[rev-vdW-DF2//r2SCAN+rVV10] restructured pre-fluorinated rutile TiO2(110) carrying terminal and bridge-bonded F, following adsorption of 0.9 HF molecules per nm², surface unit cell of 1.15 nm² (remark: sensitive to the slab's thickness): ΔV_vac relative to the unmodified surface, referenced to the bulk-like potential in the slab interior = -0.06 eV
[r2SCAN+rVV10] initially bare monoclinic HfO2(-111), after adsorbing 1.5 HF per nm², 1.31 nm² cell: ΔV_vac relative to the unmodified surface, referenced to the bulk-like potential in the slab interior = -0.02 eV